crystal & symmetry & case & theory & remark & result \\
\hline
ZnInGaO4 (indium gallium zinc oxide) & R3m & Bi_{Zn} defect & HSE06 & further charges may be stable & transition level above valence band (+3/+2) 0.67 eV; transition level below conduction band (+3/+2) 2.35 eV; transition level above valence band (+2/+1) 1.07 eV; transition level below conduction band (+2/+1) 1.96 eV; transition level above valence band (+1/0) 3.00 eV; transition level below conduction band (+1/0) 0.03 eV \\
Ta2NiS5 (tantalum nickel sulfide) & Cmcm & - & r²SCAN+rVV10 & - & exfoliation energy 19.3 meV/Å²; exfoliation energy 62 meV/atom; layer work function 5.49 eV; layer thickness between outermost nuclei 4.04 Å; layer strain when freed 0.0 % \\
monoclinic zirconium oxide & P21/c & Ga_{Zr}–Sr_{Zr} center & HSE06 & the host may rearrange around Ga_Zr–Sr_Zr(0); the host may rearrange around Ga_Zr–Sr_Zr(-1) & transition level above valence band (0/-1) 0.61 eV; transition level below conduction band (0/-1) 4.60 eV \\
bulk 2H-tungsten diselenide & - & interstitial tantalum (Ta_{i}) diffusion, q=0, unpaired electrons: 5 & r2SCAN & If the spin changes on the way, to 1 unpaired electrons, the barrier in r2SCAN could be as low as 1.43 eV; If the spin changes on the way, to 3 unpaired electrons, the barrier in r2SCAN in the smaller cell could be as low as 1.36 eV & migration barrier (within the (0 0 1) plane) 1.90 eV; upper bound on the migration barrier (in all three dimensions) 3.15 eV \\
MnO2Rb & P-1 & (1 1 0) slab, terminated by Rb over Rb & r²SCAN+U & - & surface energy 0.42 J/m2 \\
BrN3Pr6S4 & Pnma & (1 0 3) slab, terminated by Br (out of SBr) over PrS, PrBr, S, S (out of SBr) and S & r2SCAN & 4f levels left out & calculated gap at face 0.00 eV \\
C10H6N2O4 & P-1 & O vacancy, site 2i at 0.29 0.43 0.92 & r²SCAN+rVV10 with HSE06 band edges & Its formation energy is below zero at every Fermi level, so either the crystal takes up this defect in bulk, or a competing phase that would limit it isn't listed & transition level above valence band (+1/0) 0.46 eV; transition level below conduction band (+1/0) 2.38 eV \\
ScSbSe3 & P21/m & - & r²SCAN+rVV10 & - & energy above hull 27 meV/atom; cohesive energy 4.13 eV/atom; density 5.10 g/cm³; formation energy with spin-orbit coupling -1.101 eV/atom \\